{"formula": "GaZnLiGeP₂S₂", "sg": "No. 81", "xc": "r2SCAN", "Debye mean of the sound speeds [km/s]": 3.48, "highest sound speed in any direction [km/s]": 6.22, "lowest sound speed in any direction [km/s]": 2.70, "acoustic impedance of a polycrystal [MRayl]": 19.7, "least lattice thermal conductivity at 300 K by Cahill's model [W/(m K)]": 0.81}
{"formula": "ThSrAsP", "sg": "No. 216", "xc": "r2SCAN+rVV10", "Debye mean of the sound speeds [km/s]": 2.95, "highest sound speed in any direction [km/s]": 5.01, "lowest sound speed in any direction [km/s]": 2.38, "acoustic impedance of a polycrystal [MRayl]": 28.4, "least lattice thermal conductivity at 300 K by Cahill's model [W/(m K)]": 0.56}